{"formula": "Li2OsSi", "sg": "I4/mmm", "xc": "DFT-r2SCAN", "magnetic moment per atom [μB per atom]": 0.0}
{"formula": "Ba2Ce(O2)4", "sg": "I-42m", "xc": "DFT-r2SCAN", "magnetic moment per atom [μB per atom]": 0.0}
{"formula": "LiSr2SbTe (10-10)", "sg": "P63/mmc", "xc": "r2SCAN+rVV10", "ionization energy [eV]": 3.6}
{"formula": "BN (boron nitride)", "sg": "Fmm2", "xc": "r2SCAN+rVV10", "minimum directional electron effective mass [m0]": 0.22, "electron effective mass in the heaviest direction [m0]": 2.25, "absolute CBM offset between spin channels [eV]": 0.00, "m_h* along the lightest direction [m0]": 0.67, "m_h* along the heaviest direction [m0]": 1.94, "energy separation between the VBM and the opposite-spin valence band edge [eV]": 0.00}
{"formula": "Al3CrO6", "sg": "R3", "xc": "r2SCAN+U", "theoretical direct band gap [eV]": 4.08}
{"formula": "Ni4Zn3Sn", "sg": "Pmmn", "xc": "DFT-r2SCAN", "magnetic moment per atom [μB per atom]": 0.0}
{"formula": "NaAgCl2", "sg": "R-3m", "xc": "DFT-r2SCAN", "theoretical density [g/cc]": 3.87, "E_hull (compound itself excluded from the hull) [meV atom⁻¹]": 8, "atomization energy per atom [eV atom⁻¹]": 2.99}
{"formula": "FeNi2Pd3 (151)", "sg": "Cmmm", "xc": "DFT-r2SCAN", "surface energy σ [J/m2]": 1.9}
{"formula": "AgCuCdSiTe4", "sg": "I-4", "xc": "HSE06+D3", "volume [A^3/atom]": 28}
{"formula": "Li2H4SeO6", "sg": "C2/m", "xc": "r2SCAN+D4", "shear elastic modulus [GPa]": 41, "Young's modulus E [GPa]": 99}
{"formula": "Sr2CeRuO6", "sg": "P21/c", "xc": "DFT-r2SCAN", "energy of the lowest non-ferromagnetic order relative to the ferromagnetic state [meV per magnetic atom]": -1.1}
{"formula": "HfNTe", "sg": "R-3m", "xc": "DFT-r2SCAN", "formation enthalpy [eV atom⁻¹]": -1.3}